Relaxed structures from a DFT study of these cases:
- the reaction Sn* + N2H4(g) → Sn(N2H4)* at a top Sn atom (originally bonded to 6 F) on SnF4(001)
- the reaction Sn(N2H4)* + 4 F* → Sn vacancy + SnF4(N2H4)(g) at a top Sn atom (originally bonded to 6 F) on SnF4(001)
- the reaction Sn* + 4 F* → Sn vacancy + SnF4(g) at a top Sn atom (originally bonded to 6 F) on SnF4(001)
- the reaction Sn* + 4 F* + N2H4(g) → Sn vacancy + SnF4(N2H4)(g) at a top Sn atom (originally bonded to 6 F) on SnF4(001)
- the etch reaction SnF4(s) + N2H4(g) → SnF4(N2H4)(g) of bulk SnF4 (I4/mmm)
- a top Sn atom (originally bonded to 6 F) carrying 1 N2H4 on SnF4(001)

They can include metastable forms and reference structures, such as a clean host or a free molecule. Learned potentials proposed many of the starting structures, and made any amorphous part.

A slab (120 F, 4 H, 2 N and 30 Sn atoms), relaxed in r2SCAN+rVV10 with the first 40 atoms held:
156
Lattice="12.8433 0 0 0.0001 12.8432 0 0 0 30" pbc="T T F"
F 6.421 -0.001 6
F 2.568 1.284 6
F 11.558 2.568 6
F 7.705 3.852 6
F 3.853 5.136 6
F 0 6.421 6
F 8.99 7.705 6
F 5.137 8.99 6
F 1.284 10.274 6
F 10.274 11.558 6
Sn 6.421 -0.001 7.871
F 4.495 0.642 7.851
F 10.916 0.641 7.852
Sn 2.568 1.284 7.872
F 0.641 1.926 7.852
F 7.064 1.926 7.851
Sn 11.558 2.568 7.872
F 3.21 3.21 7.852
F 9.632 3.211 7.852
Sn 7.705 3.852 7.872
F 5.779 4.495 7.852
F 12.201 4.494 7.852
Sn 3.852 5.137 7.872
F 1.926 5.779 7.852
F 8.348 5.779 7.852
Sn -0.001 6.421 7.871
F 4.495 7.063 7.851
F 10.916 7.063 7.852
Sn 8.99 7.705 7.872
F 0.642 8.347 7.852
F 7.063 8.348 7.852
Sn 5.137 8.989 7.872
F 3.21 9.632 7.852
F 9.633 9.632 7.852
Sn 1.284 10.274 7.872
F 5.779 10.916 7.852
F 12.201 10.916 7.852
Sn 10.274 11.558 7.872
F 1.927 12.2 7.852
F 8.348 12.2 7.852
F 6.422 0.003 9.761
F 2.57 1.286 9.761
F 8.99 1.285 9.794
F 5.143 2.575 9.775
F 11.555 2.568 9.761
F 1.267 3.863 9.822
F 7.707 3.852 9.761
F 3.856 5.139 9.761
F 10.274 5.135 9.834
F 6.424 6.417 9.826
F 12.841 6.422 9.762
F 2.565 7.701 9.828
F 8.99 7.699 9.762
F 5.138 8.993 9.762
F 11.559 8.987 9.831
F 1.283 10.272 9.761
F 7.707 10.269 9.807
F 3.849 11.553 9.799
F 10.272 11.555 9.761
F 0.007 12.838 9.822
F 4.5 0.64 11.676
F 10.919 0.637 11.684
Sn 8.99 1.28 11.683
F 0.637 1.927 11.716
F 7.069 1.948 11.682
Sn 5.134 2.571 11.663
F 3.208 3.226 11.664
F 9.625 3.206 11.723
Sn 1.283 3.853 11.713
F 5.794 4.491 11.716
F 12.2 4.487 11.729
Sn 10.274 5.133 11.724
F 8.336 5.74 11.736
F 1.929 5.782 11.729
Sn 6.421 6.421 11.716
F 4.498 7.074 11.713
F 10.913 7.06 11.723
Sn 2.569 7.707 11.719
F 0.642 8.347 11.725
F 7.07 8.344 11.698
Sn 11.558 8.986 11.721
F 3.207 9.636 11.703
F 9.627 9.614 11.717
Sn 7.705 10.27 11.696
F 5.787 10.942 11.706
F 12.195 10.914 11.719
Sn 3.851 11.56 11.689
F 1.926 12.205 11.706
F 8.339 12.197 11.692
Sn 12.841 12.842 11.713
F 5.044 2.58 13.542
F 12.829 -0.001 13.602
F 9.051 1.229 13.565
F 1.314 3.845 13.601
F 10.276 5.123 13.61
F 6.43 6.443 13.602
F 2.573 7.739 13.608
F 11.56 8.977 13.611
F 7.691 10.26 13.583
F 3.854 11.567 13.575
F 6.489 0.218 13.682
F 2.563 1.284 13.669
F 11.563 2.557 13.733
F 3.914 5.218 13.707
F 0.003 6.396 13.701
F 8.972 7.624 13.717
F 5.151 9.039 13.668
F 1.265 10.319 13.691
F 10.244 11.505 13.683
F 7.648 3.609 13.852
Sn 6.509 0.295 15.565
F 4.41 0.378 15.63
F 10.873 0.593 15.591
Sn 2.609 1.325 15.555
Sn 11.536 2.539 15.62
F 3.265 3.258 15.565
Sn 3.938 5.222 15.595
F 1.98 5.819 15.598
Sn 0.028 6.401 15.589
F 10.913 6.974 15.636
Sn 8.956 7.561 15.604
F 0.641 8.359 15.584
F 7.061 8.355 15.62
Sn 5.182 9.143 15.553
F 9.667 9.515 15.629
F 3.226 9.733 15.596
Sn 1.264 10.304 15.577
F 5.817 11.08 15.58
Sn 10.202 11.488 15.571
F 8.217 11.91 15.646
F 0.67 1.929 15.663
F 9.733 3.454 15.722
Sn 7.645 3.612 15.742
F 12.308 4.442 15.669
F 5.9 4.785 15.687
F 8.324 5.633 15.695
F 4.475 7.214 15.695
F 12.156 10.903 15.651
F 1.842 12.266 15.658
F 8.152 1.533 15.934
F 5.967 2.29 15.85
F 2.774 1.362 17.442
F 5.219 9.293 17.436
F 11.559 2.434 17.493
F 3.862 5.139 17.469
F 0.05 6.447 17.463
F 8.943 7.632 17.478
F 1.29 10.27 17.452
F 10.14 11.57 17.454
F 7.591 3.642 17.631
N 6.394 0.02 17.713
H 5.889 11.991 17.893
H 7.346 12.706 18.052
H 4.851 1.187 18.216
H 6.323 1.906 18.361
N 5.808 1.045 18.537

A slab (120 F, 4 H, 2 N and 30 Sn atoms), relaxed in r2SCAN+rVV10 with the first 40 atoms held:
156
Lattice="12.8433 0 0 0.0001 12.8432 0 0 0 30" pbc="T T F"
F 6.421 -0.001 6
F 2.568 1.284 6
F 11.558 2.568 6
F 7.705 3.852 6
F 3.853 5.136 6
F 0 6.421 6
F 8.99 7.705 6
F 5.137 8.99 6
F 1.284 10.274 6
F 10.274 11.558 6
Sn 6.421 -0.001 7.871
F 4.495 0.642 7.851
F 10.916 0.641 7.852
Sn 2.568 1.284 7.872
F 0.641 1.926 7.852
F 7.064 1.926 7.851
Sn 11.558 2.568 7.872
F 3.21 3.21 7.852
F 9.632 3.211 7.852
Sn 7.705 3.852 7.872
F 5.779 4.495 7.852
F 12.201 4.494 7.852
Sn 3.852 5.137 7.872
F 1.926 5.779 7.852
F 8.348 5.779 7.852
Sn -0.001 6.421 7.871
F 4.495 7.063 7.851
F 10.916 7.063 7.852
Sn 8.99 7.705 7.872
F 0.642 8.347 7.852
F 7.063 8.348 7.852
Sn 5.137 8.989 7.872
F 3.21 9.632 7.852
F 9.633 9.632 7.852
Sn 1.284 10.274 7.872
F 5.779 10.916 7.852
F 12.201 10.916 7.852
Sn 10.274 11.558 7.872
F 1.927 12.2 7.852
F 8.348 12.2 7.852
F 6.421 0.003 9.761
F 2.571 1.286 9.761
F 8.989 1.286 9.794
F 5.142 2.576 9.792
F 11.555 2.569 9.761
F 1.272 3.861 9.823
F 7.707 3.852 9.76
F 3.856 5.139 9.761
F 10.273 5.135 9.829
F 6.422 6.414 9.827
F 12.842 6.421 9.761
F 2.566 7.701 9.827
F 8.989 7.699 9.762
F 5.138 8.993 9.762
F 11.559 8.987 9.828
F 1.284 10.272 9.761
F 7.706 10.27 9.805
F 3.85 11.556 9.8
F 10.271 11.555 9.761
F 0.009 12.839 9.818
F 4.501 0.64 11.686
F 10.92 0.637 11.678
Sn 8.991 1.28 11.683
F 0.638 1.927 11.713
F 7.07 1.946 11.687
Sn 5.135 2.57 11.68
F 3.211 3.228 11.676
F 9.621 3.208 11.723
Sn 1.284 3.853 11.713
F 5.795 4.49 11.726
F 12.201 4.489 11.723
Sn 10.275 5.134 11.718
F 8.336 5.739 11.735
F 1.931 5.781 11.729
Sn 6.421 6.421 11.717
F 4.498 7.073 11.715
F 10.914 7.061 11.717
Sn 2.569 7.707 11.718
F 0.641 8.345 11.721
F 7.067 8.345 11.696
Sn 11.558 8.987 11.718
F 3.207 9.635 11.701
F 9.627 9.615 11.712
Sn 7.705 10.27 11.694
F 5.787 10.944 11.706
F 12.197 10.914 11.713
Sn 3.851 11.559 11.689
F 1.926 12.205 11.706
F 8.338 12.198 11.692
Sn 12.842 12.842 11.709
F 9.057 1.229 13.566
F 5.051 2.574 13.563
F 1.309 3.851 13.602
F 10.278 5.128 13.604
F 6.433 6.445 13.603
F 2.573 7.737 13.607
F 11.559 8.977 13.607
F 7.69 10.261 13.581
F 3.852 11.563 13.575
F 12.825 12.841 13.598
F 6.495 0.228 13.691
F 2.558 1.297 13.663
F 11.565 2.557 13.712
F 3.916 5.21 13.711
F 0.004 6.404 13.697
F 8.975 7.635 13.702
F 5.15 9.047 13.67
F 1.26 10.306 13.685
F 10.245 11.504 13.671
F 7.622 3.588 13.858
Sn 2.601 1.327 15.55
Sn 6.506 0.3 15.574
F 4.409 0.387 15.602
F 10.87 0.594 15.579
F 0.658 1.931 15.647
Sn 11.533 2.542 15.599
F 3.26 3.261 15.573
Sn 3.933 5.221 15.599
F 1.976 5.82 15.597
Sn 0.025 6.403 15.585
F 10.911 6.981 15.628
Sn 8.954 7.567 15.589
F 0.639 8.361 15.592
F 7.062 8.363 15.609
Sn 5.179 9.143 15.555
F 9.664 9.52 15.621
F 3.223 9.731 15.598
Sn 1.262 10.305 15.571
F 12.152 10.902 15.646
F 5.812 11.082 15.606
Sn 10.2 11.492 15.558
F 8.215 11.915 15.626
F 1.839 12.262 15.626
F 9.729 3.452 15.684
Sn 7.644 3.622 15.746
F 12.302 4.445 15.657
F 5.898 4.783 15.699
F 8.323 5.641 15.662
F 4.474 7.21 15.684
F 8.148 1.533 15.941
F 5.966 2.289 15.931
F 2.732 1.334 17.432
F 5.216 9.26 17.438
F 1.295 10.29 17.447
F 10.129 11.572 17.441
F 11.534 2.443 17.474
F 3.857 5.149 17.473
F 0.042 6.442 17.459
F 8.937 7.63 17.464
F 7.675 3.702 17.631
N 6.373 12.799 17.711
H 6.968 11.998 17.934
H 5.419 12.495 17.915
H 7.643 1.315 18.426
H 6.094 1.796 18.421
N 6.697 1.007 18.638

A molecule (4 F, 4 H, 2 N and 1 Sn atoms), relaxed in r2SCAN+rVV10:
11
pbc="F F F"
Sn -0.95 0.234 -0.912
F -1.595 -1.194 0.202
F -1.317 2.059 -0.445
F -2.198 0.071 -2.331
F 0.649 -0.204 -1.885
N 0.523 0.429 0.765
N 1.305 -0.766 1.046
H 1.182 1.18 0.579
H 0.051 0.686 1.629
H 0.61 -1.495 1.195
H 1.739 -1 0.156
